Ba3Mg2Zn (P4/mmm); MACE-MPA-0 (machine-learned potential); min. optical phonon freq. at Γ (imag. as negative) 47.36 cm⁻¹
D019 Ni₃In; HSE03 (remark: doubtful: the average over energy may be far from the value at the Fermi level itself, and can even change the other way); spin polarisation of the electronic states near the Fermi level -36.73 %
W₃SiO₈ (Immm); r2SCAN meta-GGA; ρ 9.593 g/cm3; average nearest-neighbor distance ⟨d_NN⟩ 1.857 Å; lattice parameter a 5.839 Å; unit-cell edge length b 6.310 Å; length of lattice vector c 6.649 Å; mean Si–neighbor distance (6 nearest neighbors) 1.764 Å
ScAsTe (P4/nmm), (100) surface, 7.8 Å film; DFT-LDA; workfunction 5.03 eV
HfNb₂C₃ (P3̄m1), tantalum-for-niobium substitution, 1 in 8; r2SCAN+SOC; substitution energy -0.14 eV
ScAgSn (P6₃mc), indium-for-tin substitution, 1 in 12; WC (remark: doubtful: it includes the strain energy of another functional's geometry); substitution energy 0.55 eV
Ti₃AlN₂ MAX phase, bismuth-for-titanium substitution (6-fold site), 1 in 24; HSE06 hybrid DFT; substitution energy 10.82 eV
Cd₃Zn₂S₅ (R3m), phosphorus-for-sulfur substitution (site 5 of 5), 5% P; DD-PBE0; calculated HOMO-LUMO gap 0.000 eV
Hf₂RuRh (P4/mmm); HSE06 hybrid DFT (remark: doubtful: it includes the strain energy of another functional's geometry); E_f -1.03 eV/atom
Fe₂PdAl₂B₂ (Cmmm); PBEsol+DMFT; long-time d-shell moment in the paramagnet (maximum over sites) 0.753 μ_B; largest equal-time local magnetic moment of any d shell 1.807 μ_B; quasiparticle mass enhancement factor m*/m_b 2.239
MgAgBi (P4/nmm); HSE06 hybrid DFT; electronic density of states near the Fermi level (within about 0.2 eV) 0.136 states/eV per atom
FePtPdCu (I4̄m2), neutral missing palladium atom, 32-atom cell, from the pure elements; r2SCAN meta-GGA; formation energy E_f 1.84 eV
ZrSe₂ (C2/m); r2SCAN meta-GGA; electronic density of states near the Fermi level (within about 0.4 eV) 0.237 states/eV per atom; Hill shear modulus 33.38 GPa; Young's modulus (Voigt–Reuss–Hill average) 84.84 GPa; ν_VRH 0.271; polycrystalline longitudinal sound velocity 4.104 km s⁻¹; shear sound speed (polycrystalline) 2.300 km s⁻¹
(110) YNiF₅ surface (C2/c), 10.1 Å film; LDA+U (remark: not the ground state); E_vac − E_VBM 8.51 eV
(110) Y₂PdGa surface (P4/mmm), 4.9 Å film; r2SCAN meta-GGA; average nearest-neighbor distance ⟨d_NN⟩ 2.869 Å; slab thickness between the outermost nuclei 2.719 Å; minimum interatomic distance 2.808 Å
MnS₂O₆F₂ (P3̄), 2D slab, 1 layer; rVV10 (remark: doubtful); electron band mass 7.40 m0
α-TiCl₃, 2D slab, 1 layer; r2SCAN+rVV10; largest local magnetic moment (spin contribution) 0.895 μ_B
Ba₂AgIn₇ (P4̄m2), neutral missing indium atom (site 3 of 5), 30-atom cell; r2SCAN meta-GGA; average outward relaxation of the first-neighbor shell around the defect -0.071 Å; displacement d_max of the most displaced host atom 0.091 Å
K₂LiAlP₂ (Ibam); r2SCAN meta-GGA; hole effective mass (harmonic mean over directions) 1.706 m0
(110) NbCrN surface (P4/nmm), 10.6 Å film; DFT (PBEsol); surface energy per unit area 2.23 J m⁻²
CdBi₂S₄ (C2/m); MACE-MPA-0 (machine-learned potential); V/N 25.5 Å^3/atom
(110) Mg₂HfZn₃ surface (P4/mmm), 8.9 Å film; mBEEF (remark: doubtful: it includes the strain energy of another functional's geometry); surface energy per unit area 1.13 J m⁻²
(110) MoMn₂Ga surface (P4/mmm), 6.3 Å film; WC (remark: doubtful); magnetic moment per atom 1.33 μB/atom
Ni4Zn3Ga (Pmma), neutral Ni vacancy (site 2 of 2), 32-atom cell; DFT (PBEsol); electronic density of states near the Fermi level (within about 0.4 eV) 0.438 states/eV per atom
Ca6AgGa5 (Cmmm), (100) surface, 7.7 Å film; BEEF-vdW (remark: doubtful: the cells may differ in a second way, such as a distortion that only some of them made, so their differences needn't come from the stated change); electronic density of states near the Fermi level (within about 0.2 eV) 0.691 states/eV per atom
Hf₂InN (P6₃/mmc), neutral indium interstitial, 32-atom cell, from the pure elements; r2SCAN+SOC (remark: doubtful: it includes the strain energy of another functional's geometry); formation energy E_f 5.12 eV
TiSi2C3 (Imm2), (010) surface, 9.6 Å film; HSE06 hybrid DFT; E_vac − E_VBM 6.05 eV
Ti₄PdS₈ (F4̄3m), neutral missing palladium atom, 52-atom cell, from the pure elements; r2SCAN+SOC; formation energy E_f 0.11 eV
RbAgO₂ (Pmmm); HSE06 hybrid DFT (remark: doubtful: the step to a band edge, which was taken from another method's bands, may not hold here); calculated E_gap 2.20 eV
MgAg₂GeS₄ (Pmn2₁), silicon-for-germanium substitution, 1 in 4; r2SCAN0; calculated widest band gap in the vicinity of the Fermi level 3.392 eV; calculated HOMO-LUMO gap 3.392 eV
Cd₂Zn₃S₄Se (I4̄m2); N12; electron band mass 0.16 m0
(100) Hf₂Zn₂Ga surface (Cmmm), 10.5 Å film; DFT (PBEsol); workfunction 4.51 eV